r2SCAN gives a neutral F vacancy defect (Vac_F) in potassium hexafluoronickelate(IV) (K2NiF6) (space group Fm-3m, #225) (36-atom simulation cell, with respect to the elemental phases) a formation energy E_f of 2.28 eV.
SevenNet-l3i5 (machine-learned potential) predicts that a neutral S vacancy defect (Vac_S) in thiospinel nickel cobalt sulfide (28-atom simulation cell, with respect to the elemental phases) has a formation energy E_f of 1.82 eV.
PBEsol gives neutral antisite Co on the Zn sublattice (Co_Zn) in Mg2CoZn3 (space group R-3m, #166) (24-atom simulation cell, with respect to the elemental phases) (remark: doubtful) a formation energy E_f of 0.45 eV.
r2SCAN predicts that a neutral As vacancy defect (Vac_As) in Rb2NaAsF6 (space group Fm-3m, #225) (40-atom simulation cell, with respect to the elemental phases) (remark: doubtful: it includes the strain energy of another functional's geometry) has a formation energy E_f of 4.57 eV.
r²SCAN+SOC predicts that a neutral La vacancy defect (Vac_La) in La2NiIn10 (space group I4/mmm, #139) (26-atom simulation cell, with respect to the elemental phases) (remark: doubtful) has a formation energy E_f of 2.22 eV.
PBEsol gives a neutral Cr vacancy defect (Vac_Cr) (site 2 of 2) in Cr2Ti2NbN5 (space group I4mm, #107) (50-atom simulation cell, with respect to the elemental phases) (remark: not the ground state) a formation energy E_f of 0.72 eV.
r²SCAN+rVV10 predicts that a neutral Ge vacancy defect (Vac_Ge) (next to 3 S and 3 Te) in ordered Sn0.5Ge0.5S0.25Te0.75 (space group R3m, #160) (32-atom simulation cell, with respect to the elemental phases) has a formation energy E_f of 0.14 eV.
r2SCAN gives a neutral Sr vacancy defect (Vac_Sr) in SrSc2Te4 (space group P2_1/m, #11) (28-atom simulation cell, with respect to the elemental phases) a formation energy E_f of 4.88 eV.
HSE06 predicts that neutral antisite Sb on the P sublattice (Sb_P) in Sc4C2SbP (space group P-6m2, #187) (32-atom simulation cell, with respect to the elemental phases) (remark: doubtful: it includes the strain energy of another functional's geometry) has a formation energy E_f of 1.29 eV.
PBEsol predicts that a neutral N vacancy (site 3 of 4) in Ga3Al3N4P2 (space group P3m1) (36-atom cell, from the pure elements) has a formation energy E_f of 3.69 eV.
r²SCAN+rVV10 gives neutral antisite La on the Mn sublattice (La_Mn) in LaMn2Rh3 (space group P6/mmm, #191) (36-atom simulation cell, with respect to the elemental phases) a formation energy E_f of 0.53 eV.
MS-PBEl predicts that a neutral Ge vacancy defect (Vac_Ge) (site 4 of 8) in Ge2Si (space group Cm, #8) (72-atom host supercell, Ge-rich regime) (remark: doubtful: it includes the strain energy of another functional's geometry) has a formation energy E_f of 2.90 eV.
r²SCAN+rVV10 gives a neutral Si vacancy defect (Vac_Si) (site 4 of 7) in ordered Ge1.5Si3.5C (space group Cm, #8) (36-atom simulation cell, with respect to the elemental phases) (remark: doubtful: it includes the strain energy of another functional's geometry) a formation energy E_f of 3.05 eV.
PBEsol gives neutral antisite Ti on the Mo sublattice (Ti_Mo) in TiTaMo2Co12 (space group P-6m2, #187) (48-atom simulation cell, with respect to the elemental phases) a formation energy E_f of -0.67 eV.
MACE-MPA-0 (machine-learned potential) predicts that a neutral Pt vacancy in Pt2Cu3 (space group C2/m) (30-atom cell, Pt-rich) has a formation energy E_f of 1.24 eV.
LDA gives a neutral Ir vacancy defect (Vac_Ir) in ScTiIrCo (space group F-43m, #216) (32-atom simulation cell, with respect to the elemental phases) (remark: doubtful) a formation energy E_f of 2.07 eV.